First-principles data

According to r²SCAN, Y2Pd2Sn in P4/mbm, tetragonal has a R(450 nm) of 48 %, a R(550 nm) of 47 %, a R(633 nm) of 49 % and a R(650 nm) of 50 %.

According to r²SCAN, Ta2FeNi in Amm2 has a R(450 nm) of 53 %, a R(550 nm) of 54 %, a R(633 nm) of 56 % and a R(650 nm) of 56 %.

At the r²SCAN level, MoPt6Ga in P4/mmm shows a R(450 nm) of 63 %, a R(550 nm) of 62 %, a R(633 nm) of 61 % and a R(650 nm) of 60 %.

According to r2SCAN+rVV10, NaAuTe in P63/mmc, hexagonal has a R(450 nm) of 32 %, a R(550 nm) of 28 %, a R(633 nm) of 27 % and a R(650 nm) of 27 %.

According to r²SCAN, nickel monosilicide (NiSi) in Pmmn, orthorhombic has a R(450 nm) of 47 %, a R(550 nm) of 50 %, a R(633 nm) of 54 % and a R(650 nm) of 54 %.

At the r²SCAN level, Sc4GeAs2P in P2/m, monoclinic shows a R(450 nm) of 39 %, a R(550 nm) of 37 %, a R(633 nm) of 36 % and a R(650 nm) of 36 %.

According to r²SCAN, RhIr2 in Immm, orthorhombic has a R(450 nm) of 77 %, a R(550 nm) of 77 %, a R(633 nm) of 77 % and a R(650 nm) of 77 %.

According to r²SCAN, Y3NiIn3Si2 in P-62m has a R(450 nm) of 51 %, a R(550 nm) of 50 %, a R(633 nm) of 47 % and a R(650 nm) of 47 %.

At the r²SCAN level, HfNbGe in I4/mmm, tetragonal shows a R(450 nm) of 50 %, a R(550 nm) of 57 %, a R(633 nm) of 54 % and a R(650 nm) of 54 %.

According to r²SCAN, ScNi2Zn in Fm-3m has a R(450 nm) of 52 %, a R(550 nm) of 47 %, a R(633 nm) of 54 % and a R(650 nm) of 55 %.

At the r²SCAN level, Ca5Pt2Au2 in Cmce shows a R(450 nm) of 38 %, a R(550 nm) of 54 %, a R(633 nm) of 55 % and a R(650 nm) of 55 %.

According to r²SCAN, P in Imma has a R(450 nm) of 62 %, a R(550 nm) of 65 %, a R(633 nm) of 63 % and a R(650 nm) of 62 %.

According to r²SCAN, Hf6C4P in Cmcm, orthorhombic has a R(450 nm) of 45 %, a R(550 nm) of 42 %, a R(633 nm) of 44 % and a R(650 nm) of 44 %.

At the r2SCAN+rVV10 level, CuTe in P4/nmm shows a R(450 nm) of 13 %, a R(550 nm) of 64 %, a R(633 nm) of 71 % and a R(650 nm) of 70 %.

At the r²SCAN level, BaN2F in Pmmn shows a R(450 nm) of 4 %, a R(550 nm) of 2 %, a R(633 nm) of 1 % and a R(650 nm) of 1 %.

At the r²SCAN level, SrPd3AgIn in P-6m2 shows a R(450 nm) of 57 %, a R(550 nm) of 62 %, a R(633 nm) of 60 % and a R(650 nm) of 59 %.

According to r²SCAN, MgCuAl4 in Cmcm, orthorhombic has a R(450 nm) of 78 %, a R(550 nm) of 73 %, a R(633 nm) of 71 % and a R(650 nm) of 71 %.

At the r2SCAN+rVV10 level, Ca2Sn3Bi3 in P-62m shows a R(450 nm) of 64 %, a R(550 nm) of 66 %, a R(633 nm) of 60 % and a R(650 nm) of 58 %.

At the r²SCAN level, Zr2CoZn3 in R-3m shows a R(450 nm) of 47 %, a R(550 nm) of 53 %, a R(633 nm) of 59 % and a R(650 nm) of 60 %.

According to r²SCAN, Sc6CN2 in C2/m, monoclinic has a R(450 nm) of 25 %, a R(550 nm) of 33 %, a R(633 nm) of 44 % and a R(650 nm) of 45 %.

At the r²SCAN level, YIrCu in Imma, orthorhombic shows a R(450 nm) of 57 %, a R(550 nm) of 59 %, a R(633 nm) of 59 % and a R(650 nm) of 59 %.

At the r²SCAN level, Y2Ga2Al3 in C2/m, monoclinic shows a R(450 nm) of 57 %, a R(550 nm) of 58 %, a R(633 nm) of 58 % and a R(650 nm) of 58 %.

According to r²SCAN, CaNiGe in P21/c, monoclinic has a R(450 nm) of 49 %, a R(550 nm) of 51 %, a R(633 nm) of 54 % and a R(650 nm) of 54 %.

At the r²SCAN level, Y2Ni3IrP4 in P-4m2, tetragonal shows a R(450 nm) of 51 %, a R(550 nm) of 50 %, a R(633 nm) of 48 % and a R(650 nm) of 47 %.